Calculated properties

CSiZr<sub>2</sub> (No. 166), at 2 GPa | LDA | calculated electronic band gap 0.00 eV
InGaZnO<sub>4</sub> (indium gallium zinc oxide) (No. 160) | LDA | calculated electronic band gap 1.09 eV [lab value: InGaZnO4 (R-3m): band gap = 3.5 eV (single crystal)]